With HSE06, we obtain for H_i close to the Si(111)–Si3N4 boundary (Δz = 2.4 Å into Si from interface 1, 1 Si bonded in the +1 state, 1 Si in the -1 state) (remark: one site in one model; one charge is only metastable; this method missed its lab check; includes rebonding) a defect level for the vertical transition from charge 0 to +1, measured from the silicon valence band edge of 0.69 eV, a structural relaxation energy after vertical charging, q = 0 to q = +1 of 0.97 eV and a 1D configuration coordinate offset ΔQ, charge states +1/0 of 4.7 amu^½ Å.
Calculations on Fe_i close to the Si(001)–Si4O5N2 boundary (0.2 Å into the Si from interface 2, bonded to 1 N + 4 Si at charge +2, bonded to 1 N + 5 Si at charge -1) with HSE06 (remark: one site in one model; one charge is only metastable; includes rebonding) yield a defect level for the vertical transition from charge 0 to +1, measured from the silicon valence band edge of 0.77 eV, a structural relaxation energy after vertical charging, q = 0 to q = +1 of 0.38 eV and a 1D configuration coordinate offset ΔQ, charge states +1/0 of 5.0 amu^½ Å.
Calculations on interstitial hydrogen near the interfaces of a Hf0.5Zr0.5O2/SiO2 bilayer dielectric on Si(001) (d = 0.7 Å into a-SiO2 from interface #1, Si(001) (upper face)/SiO2, CN = 2 (to Si) for q = +1, CN = 1 (to Si) for q = -1) with HSE06 (remark: one site in one model; a metastable level; its rebonding leaves an atom further out short of a bond; not converged with the cell's size; its depth differs with its charge; this method missed its lab check; includes rebonding) yield a defect level for the vertical transition from charge 0 to -1, measured from the silicon valence band edge of 1.34 eV, a structural relaxation energy after vertical charging, q = 0 to q = -1 of 0.65 eV and a 1D configuration coordinate offset ΔQ, charge states 0/-1 of 19.5 amu^½ Å.
Calculations on V_O near an interface of HfO2/SiO2/Si(001) (1.8 Å into amorphous HfO2 from interface 3 (the second SiO2/HfO2 interface), site bonded to 3 Hf) with HSE06 (remark: one site in one model; a lower structure may be missing; this method missed its lab check) yield a defect level for the vertical transition from charge +2 to +1, measured from the silicon valence band edge of 2.06 eV, a structural relaxation energy after vertical charging, q = +2 to q = +1 of 1.14 eV and a 1D configuration coordinate offset ΔQ, charge states +2/+1 of 6.6 amu^½ Å.